r2SCAN on HSE06 geometries gives Ti on Hf's site next to a vacancy of O in HfO2 (space group Pca21) (charge -1, spin 1/2, on the O site with 4 Hf at a mean 2.18 Å, about C1 symmetry, nucleus: Hf with 6 O at 2.04 to 2.21 Å, 3.35 Å from the atom with the most spin) (remark: hardly checked against measurements for such a metal; the electron may be partly the host's own; the isotropic part lacks core polarization) an isotropic ¹⁷⁷Hf hyperfine coupling a of 1.79 MHz and an axial ¹⁷⁷Hf hyperfine coupling b (A∥ = a + 2b) of 1.16 MHz.